Computed values

With DFT (r2SCAN), we obtain for Ga2GeTe (space group #122) a bulk modulus B of 53 GPa.
With DFT (r2SCAN), we obtain for Nb2ON2F (space group #12) a bulk modulus B of 124 GPa.